First-principles data

compound & space group & theory & remark & result \\
\hline
BaSr$_{2}$CaAg intermetallic & P4/mmm, tetragonal & r²SCAN & metallic, and in good metals electrons carry most of the heat & bulk over shear modulus 1.74; longitudinal sound speed 3.08 km/s; transverse sound speed 1.76 km/s; mean sound speed 1.95 km/s; Debye temperature 160 K; minimum lattice thermal conductivity 0.28 W/(m K) \\
barium oxide (Ba$_{5}$O$_{4}$) & I4/m, tetragonal & r2SCAN+rVV10 & - & interband ε2 (3 eV) 2.7; interband ε2 (5 eV) 2.4 \\
barium strontium silicide (BaSrSi) & Pnma, orthorhombic & r2SCAN shifted to the HSE06 gap & - & refractive index at long wavelengths 3.75; electronic permittivity 14.1; refractive index at 589 nm 3.90; birefringence at long wavelengths 0.165; birefringence at 589 nm 0.252; onset of direct absorption at 1 per μm 0.91 eV \\
YCo4B4 & P42/n & r²SCAN & - & states at the Fermi level 0.29 per eV per atom \\
C15H13N3O5SZn & P-1 & r2SCAN+rVV10 & - & nearest neighbours (H–O) 0.97 Å; nearest neighbours (H–C) 1.08 Å; nearest neighbours (N–C) 1.33 Å; nearest neighbours (O–S) 1.45 Å; nearest neighbours (Zn–O) 1.96 Å \\
Ag$_{6}$AlSn intermetallic & P4/mmm, tetragonal & r²SCAN & - & unscreened plasma energy of free electrons 7.58 eV; least unscreened plasma energy over polarisations 7.41 eV; plasmonic quality −ε1/ε2 at 633 nm 2.7; sunlight absorbed by an opaque piece 19 %; daylight through a 10 nm film 41 %; width of hyperbolic range 0.00 eV \\
Sr2ScSbO6 & I4/m & r²SCAN & - & field gradient Vzz (Sr) -4.59 ×10²¹ V/m²; field gradient's asymmetry (Sr) 0.00; quadrupole coupling size (Sr) 33.8 MHz; highest NQR line (Sr) 5.64 MHz; field gradient Vzz (Sc) 0.21 ×10²¹ V/m²; field gradient's asymmetry (Sc) 0.00 \\
CeAc2UO8 & P2/m & r²SCAN & - & r2SCAN gap without the coupling 1.81 eV \\
C6H5Br3Se & C2/c & r2SCAN+rVV10 & - & field gradient Vzz (Se) -27.4 ×10²¹ V/m²; field gradient's asymmetry (Se) 0.29 \\
BaPbHgO$_{2}$Br$_{2}$ & Cm, monoclinic & r2SCAN+rVV10 & - & electron mass (at 14° from the normal to the ab plane) 0.60 m_e; electron mass (along b) 0.66 m_e; electron mass (at 14° from a) 2.5 m_e \\
cadmium telluride (CdTe) & I4/m, tetragonal & r2SCAN+rVV10 & - & electrons per atom (filled shells, Cd 4d) 10; band centre from the valence band top (filled shells, Cd 4d) -8.42 eV; electrons per atom (filled shells, Te 5s) 1.9; band centre from the valence band top (filled shells, Te 5s) -10.73 eV; electrons per atom (filled shells, Te 5p) 5.1; band centre from the valence band top (filled shells, Te 5p) -1.93 eV \\
Pr3AlN & Pm-3m & r2SCAN+rVV10 & - & unscreened plasma energy of free electrons 3.28 eV; lowest plasmon 11.72 eV; interband onset 0.60 eV; sunlight absorbed by an opaque piece 49 %; daylight through a 10 nm film 19 %; mean interband ε2 from 800 to 2500 nm 13 \\